At the r2SCAN+rVV10 level, EtSH adsorbed on amorphous SiO2 with 4.1 Si-CH3 per nm² (molecular adsorbate, areal density 0.69 nm⁻²) (remark: one small patch, and a learned potential made the glass) shows a net Bader charge on the adsorbate of 0.03 e and a vacuum level shift on adsorption of 0.16 eV.

At the rev-vdW-DF2 level, the reaction H2* → 2 H* on Si-terminated tetragonal MoSi2(112) precovered with 3.2 CH per nm² (simulation cell of 1.24 nm² in the surface plane) (remark: not checked against measurements) shows a reaction energy (each species adsorbed separately) of -1.29 eV.

At the r2SCAN level, aluminum on titanium's site in a stack of monoclinic ZrO₂(010) sandwiched between TiN(001) electrodes with 5.5 more oxygen atoms per nm² (site coordinated to 5 N and 1 O, 1.0 Å from the electrode's surface plane at interface 1, 9.2×10¹³ cm⁻²) (remark: one site in one model; the defect moves or rebonds away from this site; not checked against measurements) shows a formation energy at the electrode's Fermi level (against fcc Al and hcp Ti) of 1.54 eV.

According to PBEsol (partly with r2SCAN force constants) + T-matrix and Boltzmann transport, interstitial H in zinc-blende InAs in F-43m (charge +1, no free-carrier scattering, 1e20 defects/cm³, 300 K, relaxation-time approximation) (remark: the same calculation in r2SCAN missed its lab check on dopants that give free carriers; the defect's scattering is probably a little low; the host's gap nearly or wholly closes in this functional; rough, as an atom is too loosely held to be harmonic) has a phonon frequency (below which 50% of the heat is carried) of 1.1 THz and a phonon mean free path (below which 50% of the heat is carried) of 130 nm.

According to r2SCAN+rVV10, wurtzite-type Ga₀.₇₅Sc₀.₂₅N with yttrium substituted on 12.5% of the cation sites (zero external stress, random alloy modelled by one Ga₃₀Sc₁₂Y₆N₄₈ SQS) has an effective coordination number of N of 3.8 and a mean bond length of N of 2.008 Å.

At the rev-vdW-DF2 level, the TS for inward diffusion of N at W(110) (between the most stable adsorbed and absorbed (≤ 2.15 Å deep) states of N, at 1.8 atoms/nm²) shows a height of N above the clean surface's top atoms of -0.42 Å, a distance from N to the nearest W of 1.95 Å and a Bader charge of N of -1.42 e.

At the RPBE ΔSCF on r2SCAN+rVV10 geometries level, an O atom (in CO; bonded to C) of reacted tricarbonyl(2,3-dimethylbutadiene)ruthenium (split into C8H10O2Ru (on Al and Ru) and CO (on Ru)) on bare RuAl(110) (coverage 1.00 per nm²) (remark: not checked against measurements; other products may be lower) shows a core-level O 1s binding-energy shift (relative to O bonded to C in gaseous Ru(dmbd)(CO)3, after adding the adsorbate-free surface's work function) of -3.69 eV.

At the r2SCAN + T-matrix and Boltzmann transport level, a substitutional B impurity in diamond-cubic germanium in Fd-3m, no. 227 (-1 charge state, 1 × 10²⁰ defects per cm³, excluding phonon scattering by free carriers) (remark: this method missed its lab check on dopants that give free carriers) shows a lattice thermal conductivity at 300 K (free paths limited by boundaries to 20 nm) of 7.15 W/(m K), a lattice thermal conductivity at 300 K (free paths limited by boundaries to 100 nm) of 14.7 W/(m K) and a lattice thermal conductivity at 300 K (free paths limited by boundaries to 1000 nm) of 27.2 W/(m K).

According to RPBE//rev-vdW-DF2, cyclo[C(CH(CH₃)₂)CHCHC(CH₂)CHCH]_ad + O_ad → cyclo[C(C(CH₃)₂)CHCHC(CH₂)CHCH]_ad + OH_ad on the (0001) surface of Ru (remark: not checked against measurements) has a reaction energy (each species adsorbed separately) of 0.85 eV.

At the r2SCAN level, hafnium oxide (HfO₂) in P2₁/c, no. 14 (laterally constrained uniaxial deformation normal to (010), baddeleyite structure, a < b < c, monoclinic angle β = 100°) shows a volume change (at 1.2% tensile strain) of 1.2 %, a volume change (at 3% tensile strain) of 3.0 %, a volume change (at 6% tensile strain) of 6.0 %, a volume change (at 7.5% tensile strain) of 7.5 %, a volume change (at 8.5% tensile strain) of 8.5 % and a volume change (at 9% tensile strain) of 9.0 %.

According to HSE06+rVV10 on r2SCAN+rVV10 geometries, single Ru atom on freestanding monolayer h-BN with one N vacancy (remark: not checked against measurements; leaving the opening costs more) has a barrier to pass through the sheet from where it lands (from above) of 4.06 eV and a barrier to pass through the sheet from where it lands (from below) of 4.06 eV.

According to ωB97M-V//ωB97X-D3(BJ), gaseous Zr(NH2)2 (name: diamidozirconium) (remark: not checked against measurements; a ground state's spin is unsure; spin-contaminated) has an adiabatic ionization energy of 5.98 eV, a vertical electron affinity of 0.36 eV and an adiabatic electron affinity of 0.49 eV.